DFT results

When an As dangling bond backed by one each of As, Ga and In, with an O atom added, near the interface of Al2O3 on As-terminated In0.5Ga0.5As(001) (0.9 Å beneath the top (001) surface of In0.5Ga0.5As, As-terminated, in contact with Al2O3, interface 1) is calculated with HISS (remark: one site in one model; one charge is only metastable; a lower structure may be missing; the passivant also bonds to other atoms; the same calculation in HSE06 missed its lab check), the (+1/0) charge transition level above the VBM of In0.5Ga0.5As is -0.07 eV, the (+1/-1) charge transition level above the VBM of In0.5Ga0.5As is -0.41 eV and the (0/-1) charge transition level above the VBM of In0.5Ga0.5As is -0.75 eV.